Computed values

formula	symmetry	case	method	remark	result
MnRuP	#189	-	SevenNet-l3i5 (machine-learned potential)	not the ground state	energy of formation -0.5 eV per atom
CoGeO2	#8	-	r2SCAN+rVV10	not the ground state	volume 11 Å³ per atom
VCoSi	#62	[100]–[010] shear strain: +5.4%	EV93	-	density of states within about 0.4 eV of the Fermi level 0.721 states/eV per atom
BaTiAs2O8	#147	-	optB86b-vdW	-	volume 14 Å³ per atom
CrMoP2	P-6m2	P-6m2 order with 19% unlike pairs	r²SCAN	-	density of states within about 0.4 eV of the Fermi level 0.493 states/eV per atom; energy relative to the P-6m2 order with 12% unlike pairs -0.785 meV/atom
La4AsP2Se	#10	-	MACE-MPA-0 (machine-learned potential)	-	shear modulus (Hill average) 42.51 GPa; Young's modulus (Hill average) 106.0 GPa; Poisson's ratio (Hill average) 0.247; longitudinal speed of sound in a polycrystal 4.736 km/s; transverse speed of sound in a polycrystal 2.746 km/s; elastic Debye temperature 297.4 K
IrRh2Pt12	#87	at 5 GPa	r²SCAN	-	lattice constant a 6.169 Å; lattice constant c 11.67 Å; density 20.49 g/cm³; mean distance to the nearest neighbour 2.742 Å; shortest distance from Pt to its first shell of neighbours 2.741 Å; longest distance from Pt to its first shell of neighbours 2.801 Å
Pt3Ni2CuAl6	Cmmm	-	PBEsol	-	volume 13 Å³ per atom
NiZnCl6	#148	-	r²SCAN	-	mean electron mass 1.26 electron masses
C13H16Ru	#2	at 4 GPa	DD-RSH-CAM	-	computed smallest direct gap 5.401 eV
Mg2Hg3S5	#119	-	PET-OMAD-S (machine-learned potential)	-	energy of formation -0.7 eV per atom
NbPd3Pt5	Imm2	-	PBEsol	-	energy of formation -0.4 eV per atom
Ca2Pd3As	R-3m	on the lattice of Ca2Ni3As	r²SCAN	-	density of states within about 0.2 eV of the Fermi level 0.387 states/eV per atom
GaAl3P3As	#160	-	TASK	-	hole mass (harmonic mean over directions) 0.333 m_e
MnFeCo3Ni2Pd	C2/c	-	HSE06	doubtful: it includes the strain energy of another functional's geometry	energy of formation -0.2 eV per atom
NbTa2W8	#12	-	HSE06	-	volume 16 Å³ per atom
B4N2PSb	R3m	-	r2SCAN+rVV10	-	density of states within about 0.2 eV of the Fermi level 0.136 states/eV per atom
MnFe5Pd2	I4/mmm	-	PET-OMat-S (machine-learned potential)	-	lowest optical phonon at the zone centre (negative if imaginary) 61.84 cm⁻¹
CaZrN2O8	#147	-	AK13	doubtful	hole mass (harmonic mean over directions) 2.128 m_e
Hf4ZrS9Te	#156	(0001)-plane biaxial strain: +1%, cell clamped out of plane	HSE06+D3(BJ)	-	computed band gap 0.0 eV
LuScCu2O2Se2	#99	-1.5% [110] uniaxial strain	PBEsol	-	computed band gap 1.3 eV
ZrTaMo4	#65	-	PET-OMat-S (machine-learned potential)	-	volume 17 Å³ per atom
Hf4Co2Cu	#166	+2.4% [0001] uniaxial strain	LDA	-	computed band gap 0.0 eV
Ca2Co2N3	C2/m	-	PBEsol+DMFT	-	largest lasting moment of a d shell in the paramagnet 0.473 μB; largest instantaneous moment of a d shell 1.663 μB; mass enhancement of the quasiparticles 1.585
KRb2Ag3O6	C2/m	C2/m order with 33% unlike pairs	MACE-MPA-0 (machine-learned potential)	-	energy relative to the P2/m order 0.027 meV/atom
LaIrSi2	#63	-	PBEsol	-	lowest optical phonon at the zone centre (negative if imaginary) 82.25 cm⁻¹
ZrNb2WS8	#156	-	rev-vdW-DF2	-	computed band gap 0.0 eV
Fe9Co2Ni	P4/mmm	-	r²SCAN	-	bulk modulus 186 GPa
Ga6AlN2As5	#8	-	PBEsol	-	energy of formation -0.2 eV per atom
Ge3Si2C	P3m1	-	HSE06	-	density of states within about 0.2 eV of the Fermi level 0.061 states/eV per atom
C6H12Te2	#2	at the lattice parameters of C6H12Se2	rVV10	-	mean electron mass 1.59 electron masses
IrCu4Ag	#156	+1% [11-20] uniaxial strain	r2SCAN+SOC	doubtful: the average over energy may be far from the value at the Fermi level itself, and can even change the other way	density of states within about 0.2 eV of the Fermi level 0.463 states/eV per atom